SiHOC(CH3)(CHC(CH3)(O)) adsorbed on Ru(10-11) was studied in rev-vdW-DF2 (remark: some starts fell apart, so it may be short-lived), where its sum of net atomic Bader charges over the adsorbate equals -0.31 e.
Within rev-vdW-DF2, SiHCl3 adsorbed on Si-terminated tetragonal MoSi2(112) precovered with 14.5 F per nm² (1.24 nm² cell) (remark: the surface itself rearranges; the layer has a lower arrangement that the search missed; may include a further rebuilding of the surface) is found to have a sum of net atomic Bader charges over the adsorbate of 0.05 e, a ΔWF on adsorption of -0.46 eV and an upper end of the adsorbate's harmonic vibrational spectrum of 2238 1/cm.
Within rev-vdW-DF2, adsorbed CHOH on Si–Ti-terminated C54-TiSi2(131) (lattice constants ordered a < b < c) is found to have a sum of net atomic Bader charges over the adsorbate of -1.19 e, a work function shift on adsorption at 1 adsorbate per 1.11 nm² of -0.30 eV and an upper end of the adsorbate's harmonic vibrational spectrum of 3567 1/cm.
Within r2SCAN+rVV10, SiH3(NMe2) adsorbed on AlN(0001), with OH on three in four of the top Al atoms and H2O on the rest (coverage 1.00 per nm², intact) (remark: the slab has an unscreened polarization field; the surface is metastable, as it has a lower form; at best metastable, as a reacted form is lower in r2SCAN+rVV10) is found to have an adsorbate charge state from Bader charge analysis (net charge, electron gain negative) of 0.11 e and an adsorption-induced vacuum level shift of -0.51 eV.
Within rev-vdW-DF2, SiHOC(CH3)(CHC(CH3)(O))/Pt(111) is found to have a sum of net atomic Bader charges over the adsorbate of 0.97 e, a work function shift on adsorption at 1 adsorbate per 1.29 nm² of -0.97 eV and an upper end of the adsorbate's harmonic vibrational spectrum of 3059 1/cm.
Within rev-vdW-DF2, atomic C adsorbed on Ir(211) precovered with 9.1 CO per nm² (1.09 nm² cell) is found to have a sum of net atomic Bader charges over the adsorbate of -0.60 e, a ΔWF on adsorption of -0.06 eV and an upper end of the adsorbate's harmonic vibrational spectrum of 652 1/cm.
Within rev-vdW-DF2, HCl adsorbed on the silicon-terminated (112) face of tetragonal WSi2 already covered with 7.2 oxygen atoms per square nanometer (1.24 nm² cell) (remark: the surface itself rearranges; the layer rearranges into a lower form than its reference; the layer has a lower arrangement that the search missed; the search may have missed a lower arrangement of the layer; may include a further rebuilding of the surface) is found to have a sum of net atomic Bader charges over the adsorbate of -0.05 e, a ΔWF on adsorption of 0.19 eV and an upper end of the adsorbate's harmonic vibrational spectrum of 2591 1/cm.
Within rev-vdW-DF2, H2 adsorbed on the H-precovered Al-terminated θ-CuAl2(001) surface (21.9 H atoms/nm²) (1.46 nm² cell) (remark: a stray imaginary mode, so a lower structure may lie near) is found to have a sum of net atomic Bader charges over the adsorbate of 0.00 e, a ΔWF on adsorption of 0.00 eV and an upper end of the adsorbate's harmonic vibrational spectrum of 4289 1/cm.
Al(N(CH3)2)Br adsorbed on Al-terminated D023-ZrAl3(110) was studied in rev-vdW-DF2, where its sum of net atomic Bader charges over the adsorbate equals -0.65 e, its work function shift on adsorption at 1 adsorbate per 1.47 nm² equals -0.04 eV and its upper end of the adsorbate's harmonic vibrational spectrum equals 2980 1/cm.
Within r2SCAN+rVV10, acetic acid adsorbed on fluorinated rutile GeO2(110), with 5.6 terminal F and 5.6 bridging F per nm² (coverage 0.93 per nm², intact) (remark: at best metastable, as a reacted form is lower in r2SCAN+rVV10) is found to have an adsorbate charge state from Bader charge analysis (net charge, electron gain negative) of 0.03 e and an adsorption-induced vacuum level shift of -0.51 eV.
Ti(NMe2)4 adsorbed on GaN(0001), with NH2 on three in four of the top Ga atoms and NH3 on the rest (coverage 0.95 per nm², intact) was studied in r2SCAN+rVV10 (remark: the slab has an unscreened polarization field), where its adsorbate charge state from Bader charge analysis (net charge, electron gain negative) equals -0.02 e and its adsorption-induced vacuum level shift equals -0.10 eV.
Within rev-vdW-DF2, Rh(C2H4)(acac)/Rh(100) (acac: acetylacetonate) is found to have a sum of net atomic Bader charges over the adsorbate of -0.55 e, a work function shift on adsorption at 1 adsorbate per 1.82 nm² of -0.66 eV and an upper end of the adsorbate's harmonic vibrational spectrum of 3091 1/cm.
Within rev-vdW-DF2, SiH3CH3 adsorbed on Ru/Si-terminated CsCl-type RuSi(110) precovered with 8.2 CH3 per nm² (0.97 nm² cell) (remark: the surface itself rearranges; the layer rearranges into a higher form than its reference, and a lower one may exist) is found to have a sum of net atomic Bader charges over the adsorbate of 0.11 e, a ΔWF on adsorption of -0.08 eV and an upper end of the adsorbate's harmonic vibrational spectrum of 3058 1/cm.
Within r2SCAN+rVV10, RuCp2 adsorbed on diamond(111), with one H on each top C atom (coverage 1.14 per nm², intact) is found to have an adsorbate charge state from Bader charge analysis (net charge, electron gain negative) of -0.02 e and an adsorption-induced vacuum level shift of -0.11 eV.
Within rev-vdW-DF2, Ti(N(CH3)2)2Cl2 adsorbed on Al-terminated γ-TiAl(110) precovered with 6.6 H per nm² (1.37 nm² cell) (remark: the layer rearranges into a lower form than its reference) is found to have a sum of net atomic Bader charges over the adsorbate of -1.70 e, a ΔWF on adsorption of -0.22 eV and an upper end of the adsorbate's harmonic vibrational spectrum of 3035 1/cm.
Within rev-vdW-DF2, Sc(acac)3 adsorbed on Al/Sc-terminated Al3Sc(111) precovered with 3.4 C2H5 per nm² (2.03 nm² cell, acac: acetylacetonate) (remark: the layer rearranges into a higher form than its reference, and a lower one may exist) is found to have a sum of net atomic Bader charges over the adsorbate of -3.23 e, a ΔWF on adsorption of -0.54 eV and an upper end of the adsorbate's harmonic vibrational spectrum of 3116 1/cm.
Within rev-vdW-DF2, SiH3 adsorbed on Si-terminated PtSi(011) (axes b < a < c) carrying 15.8 preadsorbed Si per nm² (1.58 nm² cell) (remark: the surface itself rearranges; the layer rearranges into a lower form than its reference; the search may have missed a lower arrangement of the layer) is found to have a sum of net atomic Bader charges over the adsorbate of 0.12 e, a ΔWF on adsorption of 0.03 eV and an upper end of the adsorbate's harmonic vibrational spectrum of 2158 1/cm.
Ti(NMe2)4 adsorbed on fluorinated β-Ga2O3(010), with 2.9 terminal F and 8.7 bridging F per nm² (coverage 0.73 per nm², intact) was studied in r2SCAN+rVV10 (remark: the surface is metastable, as it has a lower form), where its adsorbate charge state from Bader charge analysis (net charge, electron gain negative) equals 0.49 e and its adsorption-induced vacuum level shift equals -1.89 eV.